Computed values

According to LDA, Bernal-stacked bilayer BN in the parallel Ab Bc configuration (under a normal load of 0.5 GPa, stacking sequence read from the bottom, uppercase = anion) (remark: not checked against measurements) has a valence-band maximum (VBM) vs. vacuum above the slab of -5.974 eV and a CBM vs. vacuum (top surface) of -1.667 eV.

According to rev-vdW-DF2 with spin-orbit coupling, a stack of MoSe2, MoSe2 and WSe2 (bottom to top) in AbA BaB AcA stacking (sites lettered from the bottom, anions in capitals, strained to a common lattice) (remark: not checked against measurements) has a VBM energy at K with the top-side vacuum level set to zero of -5.083 eV, a VBM weight on layer 1 from the bottom of 0.00 %, a VBM weight on layer 2 from the bottom of 1 %, a VBM weight on layer 3 from the bottom of 99 %, a CBM at 0.56 of Γ→K vs. vacuum (top surface) of -4.248 eV and a wavefunction weight on layer 1 from the bottom at the conduction band edge E<sub>c</sub> of 35 %.

According to HSE06 on r2SCAN+rVV10 geometries, monolayer InSe on a polar monolayer of α-In2Se3-type Al2Te3 (1×1 on 1×1 cells, the polar layer strained to fit, the polar layer's dipole away from InSe, which lies on its sixfold side) (remark: not checked against measurements) has a VBM with respect to the top-side vacuum level (at 0.26 of the way from Γ to M) of -5.890 eV, a VBM weight on layer 1 from the bottom of 100 %, a VBM weight on layer 2 from the bottom of 0.00 %, an energy of the conduction band bottom at M with the top-side vacuum level set to zero of -4.555 eV, a wavefunction weight on layer 1 from the bottom at the conduction band edge E<sub>c</sub> of 96 % and a wavefunction weight on layer 2 from the bottom at the conduction band edge E<sub>c</sub> of 4 %.

At the rev-vdW-DF2 level, the 2D heterojunction of monolayer GaS and polar α-In<sub>2</sub>Se<sub>3</sub>-structured monolayer Ga<sub>2</sub>S<sub>3</sub> (1×1 on 1×1 supercell, polar layer strained to match, polarization pointing away from GaS, which sits on the sixfold-coordinated side) (remark: not checked against measurements) shows a valence-band maximum (VBM) vs. vacuum above the slab of -6.328 eV and a CBM vs. vacuum (top surface) of -5.152 eV.

According to rev-vdW-DF2 with spin-orbit coupling, a 3-layer stack of GaS in AbbA BccB CbbC stacking (bottom-up stacking notation, uppercase anions) (remark: not checked against measurements) has a vacuum-aligned VBM (upper-side vacuum as zero, at 0.13 of the Γ-to-K path) of -6.004 eV, a VBM weight on layer 1 from the bottom of 25 %, a VBM weight on layer 2 from the bottom of 51 %, a VBM weight on layer 3 from the bottom of 24 %, a zone-center conduction-band minimum (CBM) measured from the upper-surface vacuum level of -4.150 eV and a wavefunction weight on layer 1 from the bottom at the conduction band edge E<sub>c</sub> of 31 %.

At the optB86b-vdW level, a stack of α-In2Se3-type In2S3 (fourfold side down), α-In2Se3-type In2S3 (fourfold side up) and α-In2Se3-type In2S3 (fourfold side down) (bottom to top) in AbBcA BcAaB AbBcA stacking (bottom-up stacking notation, uppercase anions) (remark: not checked against measurements) shows a valence-band maximum (VBM) vs. vacuum above the slab of -7.028 eV and a CBM vs. vacuum (top surface) of -6.241 eV.

According to optB86b-vdW, a 5-layer stack of WSe2 in AbA CaC AbA BaB AcA stacking (bottom-up stacking notation, uppercase anions) (remark: not checked against measurements) has a valence-band maximum (VBM) vs. vacuum above the slab of -5.109 eV and a CBM vs. vacuum (top surface) of -4.036 eV.

At the LDA level, a 4-layer WS<sub>2</sub> slab with the stacking sequence AbA/BcB/CaC/BcB (bottom-up stacking notation, uppercase anions) (remark: not checked against measurements) shows a valence-band maximum (VBM) vs. vacuum above the slab of -5.265 eV and a CBM vs. vacuum (top surface) of -4.269 eV.

At the HSE06 on r2SCAN+rVV10 geometries level, a stack of MoS2, MoS2 and WS2 (bottom to top) in AbA BcB CaC stacking (sites lettered from the bottom, anions in capitals, strained to a common lattice) (remark: not checked against measurements) shows a VBM at Γ relative to the vacuum level above of -5.782 eV, a VBM weight on layer 1 from the bottom of 9 %, a VBM weight on layer 2 from the bottom of 47 %, a VBM weight on layer 3 from the bottom of 44 %, a conduction band edge at K with respect to the vacuum level above the slab of -4.295 eV and a wavefunction weight on layer 1 from the bottom at the conduction band edge E<sub>c</sub> of 100 %.

According to HSE06 on r2SCAN+rVV10 geometries, a stack of α-In2Se3 (fourfold side down), α-In2Se3 (fourfold side down) and α-In2Se3 (fourfold side up) (bottom to top) in AbBcA BcCaB CbAaC stacking (bottom-up stacking notation, uppercase anions) (remark: not checked against measurements) has a VBM with respect to the top-side vacuum level (at 0.30 of the way from Γ to M) of -5.498 eV, a VBM weight on layer 1 from the bottom of 0.00 %, a VBM weight on layer 2 from the bottom of 53 %, a VBM weight on layer 3 from the bottom of 47 %, a zone-center conduction-band minimum (CBM) measured from the upper-surface vacuum level of -5.327 eV and a wavefunction weight on layer 1 from the bottom at the conduction band edge E<sub>c</sub> of 93 %.

According to optB86b-vdW, a bilayer of α-In2Se3-type Ga2S3 (fourfold side up) on α-In2Se3-type Ga2S3 (fourfold side down) in AbBcA BcAaB stacking (bottom-up stacking notation, uppercase anions) (remark: not checked against measurements) has a valence-band maximum (VBM) vs. vacuum above the slab of -5.477 eV and a CBM vs. vacuum (top surface) of -3.883 eV.

At the HSE06 on r2SCAN+rVV10 geometries level, a stack of two identically oriented MoSi<sub>2</sub>N<sub>4</sub> monolayers in the AbBcBbA BcCaCcB arrangement (bottom-up stacking notation, uppercase anions) (remark: not checked against measurements) shows a VBM at Γ relative to the vacuum level above of -5.738 eV, a VBM weight on layer 1 from the bottom of 91 %, a VBM weight on layer 2 from the bottom of 9 %, a conduction band edge at K with respect to the vacuum level above the slab of -3.491 eV, a wavefunction weight on layer 1 from the bottom at the conduction band edge E<sub>c</sub> of 0.00 % and a wavefunction weight on layer 2 from the bottom at the conduction band edge E<sub>c</sub> of 100 %.